Calculated properties

## YScF$_6$ (yttrium scandium fluoride) (space group #225)
PET-MAD-S 1.6 (machine-learned potential) results
lowest q = 0 optical phonon frequency ν$_{opt}$ (minus sign if imaginary): -41.27 cm-1

## chalcopyrite silver gallium sulfide (space group #122)
rVV10 results
calculated energy band gap: 0.98 eV
expt.: band gap 2.73 eV

## NiSnF$_6$ (nickel tin fluoride) (space group #148), under 10 GPa
PBEsol+DMFT results
largest screened d-shell local moment in the paramagnetic phase: 1.922 μ_B
largest instantaneous d-electron local moment: 1.942 μ_B

## thionyl chloride (space group #11), under 4 GPa
HSE03 results
calculated smallest direct gap: 4.295 eV